The (10-12) facet of Sc3Hf2Sb3 in P6_3/mcm was studied in r²SCAN+rVV10, where its surface formation energy equals 1.5 J/m^2.

The (116) facet of Sr2Cu2ZnO2S2 in I4/mmm was studied in r²SCAN+rVV10, where its surface formation energy equals 1.0 J/m^2.

The (11-21) facet of hexagonal Pd2Ge in P-62m was studied in r²SCAN+rVV10, where its surface formation energy equals 1.6 J/m^2.

Within r²SCAN+rVV10, the (101) surface of PdS2Cl6 in P-1 is found to have a surface formation energy of 0.2 J/m^2.

The (110) facet of Mn7Fe in Fm-3m was studied in r²SCAN, where its surface formation energy equals 1.9 J/m^2.

The (151) facet of Sr2Bi4Ti5O18 in Aea2 was studied in r²SCAN, where its surface formation energy equals 1.1 J/m^2.

The (111) surface of Zr4NiCu in I422 (no spin) was studied in r²SCAN, where its surface formation energy equals 1.9 J/m^2.

The (301) facet of NdAg8Zn4 in I4/mmm was studied in r²SCAN, where its surface formation energy equals 1.1 J/m^2.

The (102) surface of Sr2Sn in Pnma was studied in r²SCAN, where its surface formation energy equals 0.6 J/m^2.

The (110) facet of Ti6IrGa in Pm-3 was studied in LDA, where its surface formation energy equals 2.4 J/m^2.

The (111) surface of Cu2HgSnTe4 in I-42m was studied in r²SCAN+rVV10, where its surface formation energy equals 0.5 J/m^2.

The (001) facet of YFe5B2 in Immm was studied in r²SCAN, where its surface formation energy equals 2.3 J/m^2.